DFT results

At the PBEsol level, C2 Mo3 N4 Nb3 [P-3m1] shows a mean density of states in a window of roughly ±0.4 eV centred on E_F of 0.447 states/eV per atom, a Voigt–Reuss–Hill shear modulus of 208.7 GPa, an E_VRH of 519.0 GPa, a single-crystal elastic constant C11 of 544.5 GPa, a single-crystal elastic constant C12 of 187.9 GPa and a single-crystal elastic constant C13 of 216.8 GPa.

At the WC level, O2 Ru1 [Pa-3] shows a mean density of states in a window of roughly ±0.4 eV centred on E_F of 0.558 states/eV per atom.

At the r2SCAN level, Hf3 Si8 W1 [Amm2] (in the Ti3WSi8 lattice) shows a mean density of states in a window of roughly ±0.4 eV centred on E_F of 0.333 states/eV per atom.

At the r2SCAN level, B4 La1 Ru6 Th1 [P6/mmm] ((10-10) in-plane biaxial strain of -1%) shows a mean density of states in a window of roughly ±0.4 eV centred on E_F of 0.644 states/eV per atom, a ΔE vs. the undeformed cell of 3.270 meV atom⁻¹ and a half-trace of the in-plane stress tensor (compression negative) of -4.062 GPa.

At the SCAN level, infinite-layer SrFeO2 [P4/mmm] (treated as non-magnetic) shows a mean density of states in a window of roughly ±0.4 eV centred on E_F of 0.964 states/eV per atom.

At the PBE level, Cd7 S2 Se5 [R-3m] (remark: doubtful) shows a mean density of states in a window of roughly ±0.4 eV centred on E_F of 0.149 states/eV per atom.

At the SCAN level, TiZn2 Laves phase (remark: doubtful) shows a mean density of states in a window of roughly ±0.4 eV centred on E_F of 1.036 states/eV per atom.

According to LDA, TaNbW2S8 [Cmmm] (+1.5% shear strain between [001] and [100]) has a mean density of states in a window of roughly ±0.4 eV centred on E_F of 0.441 states/eV per atom, a ΔE vs. the undeformed cell of 0.975 meV atom⁻¹ and a shear component of the stress tensor of 1.100 GPa.

According to r2SCAN, Ta3Mo2VC6 [Pm] (-4.5% biaxial strain in the (100) plane) has a mean density of states in a window of roughly ±0.4 eV centred on E_F of 0.413 states/eV per atom.

According to r2SCAN, Cr1 Hf1 N3 Zr1 [P3m1] has a mean density of states in a window of roughly ±0.4 eV centred on E_F of 0.255 states/eV per atom and a max. atomic spin moment m_s of 2.387 μB.

At the rSCAN level, Nb1 O4 V1 [P-42_1m] (moments aligned ferromagnetically) shows a mean density of states in a window of roughly ±0.4 eV centred on E_F of 0.202 states/eV per atom, a spin polarization near the Fermi level of 95.56 % and a max. atomic spin moment m_s of 1.720 μB.

At the LDA level, As2 Ba1 Cu1 Ru1 [I-4m2] shows a mean density of states in a window of roughly ±0.4 eV centred on E_F of 0.750 states/eV per atom.